Simulation summary

When Cu3FeTi8 (P4/mmm, #123) is calculated with DFT (r2SCAN), the imaginary part of the interband dielectric function at 3 eV is 15 and the imaginary part of the interband dielectric function at 5 eV is 8.4.
When CuRhTi4 (Cmmm, #65) is calculated with DFT (r2SCAN), the imaginary part of the interband dielectric function at 0.5 eV is 81, the imaginary part of the interband dielectric function at 0.75 eV is 68, the imaginary part of the interband dielectric function at 1 eV is 45, the imaginary part of the interband dielectric function at 1.25 eV is 45, the imaginary part of the interband dielectric function at 1.5 eV is 35 and the imaginary part of the interband dielectric function at 2 eV is 31.
We ran DFT (r2SCAN) on F4Fr2Tl (I4/mmm, #139) and found that its imaginary part of the interband dielectric function at 3 eV is 0.00 and its imaginary part of the interband dielectric function at 5 eV is 1.3.
We ran DFT (r2SCAN) on CrMn2B6 (Immm) and found that its imaginary part of the interband dielectric function at 3 eV is 19 and its imaginary part of the interband dielectric function at 5 eV is 15.
We ran DFT (r2SCAN) on Al6Ca2La (P6/mmm, #191) and found that its imaginary part of the interband dielectric function at 3 eV is 12 and its imaginary part of the interband dielectric function at 5 eV is 5.6.
When Ca2GaGe3Ir2 (Cm, #8) is calculated with DFT (r2SCAN), the imaginary part of the interband dielectric function at 3 eV is 10 and the imaginary part of the interband dielectric function at 5 eV is 7.7.
We ran DFT (r2SCAN) on GaRu3Y3 (Cmcm, #63) and found that its imaginary part of the interband dielectric function at 0.5 eV is 46, its imaginary part of the interband dielectric function at 0.75 eV is 41, its imaginary part of the interband dielectric function at 1 eV is 38, its imaginary part of the interband dielectric function at 1.25 eV is 39, its imaginary part of the interband dielectric function at 1.5 eV is 29 and its imaginary part of the interband dielectric function at 2 eV is 23.
We ran DFT (r2SCAN) on S3Y4Zn (I4/mmm, #139) and found that its imaginary part of the interband dielectric function at 3 eV is 6.9 and its imaginary part of the interband dielectric function at 5 eV is 4.7.
We ran DFT (r2SCAN) on Ba2Pd4Sn3 (Cmce) and found that its imaginary part of the interband dielectric function at 3 eV is 9.1 and its imaginary part of the interband dielectric function at 5 eV is 6.7.
When Zr2Cu5Zn5 (Pmmm) is calculated with DFT (r2SCAN), the imaginary part of the interband dielectric function at 0.5 eV is 74, the imaginary part of the interband dielectric function at 0.75 eV is 50, the imaginary part of the interband dielectric function at 1 eV is 39, the imaginary part of the interband dielectric function at 1.25 eV is 37, the imaginary part of the interband dielectric function at 1.5 eV is 27 and the imaginary part of the interband dielectric function at 2 eV is 15.
We ran DFT (r2SCAN) on La2Pd3Sb (P6_3/mmc, #194) and found that its imaginary part of the interband dielectric function at 0.5 eV is 5.6, its imaginary part of the interband dielectric function at 0.75 eV is 8.4, its imaginary part of the interband dielectric function at 1 eV is 7.6, its imaginary part of the interband dielectric function at 1.25 eV is 22, its imaginary part of the interband dielectric function at 1.5 eV is 21 and its imaginary part of the interband dielectric function at 2 eV is 27.
When CaMg2Sn2Sr (P-3m1, #164) is calculated with DFT (r2SCAN), the imaginary part of the interband dielectric function at 0.5 eV is 0.73, the imaginary part of the interband dielectric function at 0.75 eV is 3.0, the imaginary part of the interband dielectric function at 1 eV is 3.6, the imaginary part of the interband dielectric function at 1.25 eV is 6.9, the imaginary part of the interband dielectric function at 1.5 eV is 12 and the imaginary part of the interband dielectric function at 2 eV is 26.
When Pd2Si3Ti3 (Cmcm, #63) is calculated with DFT (r2SCAN), the imaginary part of the interband dielectric function at 3 eV is 13 and the imaginary part of the interband dielectric function at 5 eV is 10.
When CaIr8Y3 (R3m, #160) is calculated with DFT (r2SCAN), the imaginary part of the interband dielectric function at 0.5 eV is 68, the imaginary part of the interband dielectric function at 0.75 eV is 72, the imaginary part of the interband dielectric function at 1 eV is 57, the imaginary part of the interband dielectric function at 1.25 eV is 56, the imaginary part of the interband dielectric function at 1.5 eV is 49 and the imaginary part of the interband dielectric function at 2 eV is 34.
We ran DFT (r2SCAN) on Pt12ZnIn3 (P4/mmm) and found that its imaginary part of the interband dielectric function at 0.5 eV is 29, its imaginary part of the interband dielectric function at 0.75 eV is 31, its imaginary part of the interband dielectric function at 1 eV is 31, its imaginary part of the interband dielectric function at 1.25 eV is 25, its imaginary part of the interband dielectric function at 1.5 eV is 26 and its imaginary part of the interband dielectric function at 2 eV is 43.
We ran DFT (r2SCAN) on CuMoZr2 (Fm-3m, #225) and found that its imaginary part of the interband dielectric function at 3 eV is 17 and its imaginary part of the interband dielectric function at 5 eV is 7.9.
When NbFe4B2 (Cmmm) is calculated with DFT (r2SCAN), the imaginary part of the interband dielectric function at 0.5 eV is 87, the imaginary part of the interband dielectric function at 0.75 eV is 65, the imaginary part of the interband dielectric function at 1 eV is 54, the imaginary part of the interband dielectric function at 1.25 eV is 37, the imaginary part of the interband dielectric function at 1.5 eV is 30 and the imaginary part of the interband dielectric function at 2 eV is 21.
When Cu6GeS8Ti (F-43m, #216) is calculated with DFT (r2SCAN), the imaginary part of the interband dielectric function at 3 eV is 7.5 and the imaginary part of the interband dielectric function at 5 eV is 4.5.
We ran DFT (r2SCAN) on CrFe3Zr2 (P6_3/mmc, #194) and found that its imaginary part of the interband dielectric function at 3 eV is 19 and its imaginary part of the interband dielectric function at 5 eV is 9.0.
We ran DFT (r2SCAN) on AgSr2Zn (P2_1/m, #11) and found that its imaginary part of the interband dielectric function at 3 eV is 3.9 and its imaginary part of the interband dielectric function at 5 eV is 2.3.
When CuLa5 (P4/mmm, #123) is calculated with DFT (r2SCAN), the imaginary part of the interband dielectric function at 3 eV is 8.8 and the imaginary part of the interband dielectric function at 5 eV is 3.9.
We ran DFT (r2SCAN) on Ag4Au4In (I4/mmm, #139) and found that its imaginary part of the interband dielectric function at 3 eV is 4.7 and its imaginary part of the interband dielectric function at 5 eV is 4.0.
When Ag3AlBa2Ga4 (P-4m2, #115) is calculated with DFT (r2SCAN), the imaginary part of the interband dielectric function at 0.5 eV is 84, the imaginary part of the interband dielectric function at 0.75 eV is 45, the imaginary part of the interband dielectric function at 1 eV is 30, the imaginary part of the interband dielectric function at 1.25 eV is 24, the imaginary part of the interband dielectric function at 1.5 eV is 19 and the imaginary part of the interband dielectric function at 2 eV is 15.
We ran DFT (r2SCAN) on CaGaIr2Ti (I-4m2, #119) and found that its imaginary part of the interband dielectric function at 0.5 eV is 48, its imaginary part of the interband dielectric function at 0.75 eV is 32, its imaginary part of the interband dielectric function at 1 eV is 29, its imaginary part of the interband dielectric function at 1.25 eV is 24, its imaginary part of the interband dielectric function at 1.5 eV is 15 and its imaginary part of the interband dielectric function at 2 eV is 17.